{"compound": "Sn3Ge2", "space_group": "Imm2", "method": "GFN1-xTB (tight binding)", "frequency of the lowest Γ-point optical mode (negative values denote imaginary frequencies) [1/cm]": 18.03}
{"compound": "VTa3Nb2C3", "space_group": "P3m1", "method": "PET-OMat-S (machine-learned potential)", "polycrystalline shear modulus in the Voigt-Reuss-Hill approximation [GPa]": 97.35, "E_Hill [GPa]": 255.0, "C11 [GPa]": 408.2, "C12 [GPa]": 125.6, "C13 [GPa]": 131.8, "C33 [GPa]": 417.6}
{"compound": "AuAsCO", "space_group": "P21/m", "method": "HSE06+D3(BJ)", "volume per atom [A^3/atom]": 21}
{"compound": "WPt3", "space_group": "P4/mmm", "method": "PET-OMAD-S (machine-learned potential)", "bulk modulus K [GPa]": 277}
{"compound": "In2NBi", "space_group": "P4/nmm", "method": "r²SCAN", "density of electronic states g(E) within roughly 0.2 eV on either side of the Fermi level [states/eV per atom]": 0.391}
{"compound": "Mg2H2O3", "space_group": "P-3m1", "method": "LDA", "volume per atom [A^3/atom]": 8}
{"compound": "ordered ZnS0.25Se0.75", "space_group": "R3m", "method": "PET-MAD-S 1.6 (machine-learned potential)", "lattice thermal conductivity (κxx + κyy + κzz)/3 at 300 K [W/m-K]": 15.80, "in-plane (⊥ c) lattice thermal conductivity at 300 K [W/m-K]": 16.69, "average lattice thermal conductivity of the isotopically pure crystal at 300 K [W/m-K]": 16.58}
{"compound": "ordered Hf0.25Zr0.75C", "space_group": "Pm-3m", "method": "PET-OMat-S (machine-learned potential)", "formation enthalpy [eV atom⁻¹]": -0.9}